Computed values

Crystal  Space group  System  Theory  Remark  Result
Cd2ZnS3  Cm  P substituting for S (site 5 of 6), 1 in 18  HSE06+SOC  -  calculated widest DOS gap near the Fermi level E_F 1.583 eV; net μ_spin per cell 0.996 Bohr magnetons; largest on-site spin moment 0.243 Bohr magnetons; largest orbital moment magnitude on any atom 0.000 Bohr magnetons
Ca3Pt2In3  P-62m  -  DFT-PBEsol  -  heat of formation -0.66 eV atom⁻¹
ScRh₄Ga₃  R3̄m  -  r²SCAN+SOC  -  density of electronic states g(E) within roughly 0.4 eV on either side of the Fermi level 0.314 states/eV per atom
V₂Ru₃Fe₃  R3m  copper atom occupying an iron lattice site (next to 1 Fe, 7 Ru and 6 V), 1 out of 12  DFT-PBEsol  -  substitutional energy 0.15 eV
Ir₃Ni  P6̄m2  -  DFT (r2SCAN)  -  density of electronic states g(E) within roughly 0.2 eV on either side of the Fermi level 1.336 states/eV per atom; average Fermi velocity 3.508 10⁵ m/s
Pd5Cu5B2  F-43m  neutral O interstitial, 24-atom cell, from the pure elements  BEEF-vdW  doubtful: it includes the strain energy of another functional's geometry  ΔE_f 0.64 eV
BaRh3Ge2  P6/mmm  Y substituting for Ba, 1 in 6  PET-OMAD-S (machine-learned potential)  -  substitutional energy -0.85 eV
Hf₅ZrRu₆(0 1 0)  Cmmm  6.8 Å thick film  optB88-vdW  doubtful  density of electronic states g(E) within roughly 0.2 eV on either side of the Fermi level 0.721 states/eV per atom
SnGe₂Se₂Te  Cmc2₁  -  PET-OMat-S (machine-learned potential)  -  heat of formation -0.22 eV atom⁻¹
MgCd₂Hg₄Te₇  P1  aluminum atom occupying a mercury lattice site (site 2 of 4), 1 out of 8  MACE-MPA-0 (machine-learned potential)  -  substitutional energy -0.25 eV
LaYCu₂Si₂  -  thin film exposing the (112̄0) face, ~8 Å thick, indexed on the ordered crystal's axes, outermost Cu replaced by Au  vdW-DF3-opt1  -  density of electronic states g(E) within roughly 0.2 eV on either side of the Fermi level 0.544 states/eV per atom
Y₂ScAlO₆(112̄0)  R3̄  10.9 Å thick film  DFT-PBEsol  -  EA 2.27 eV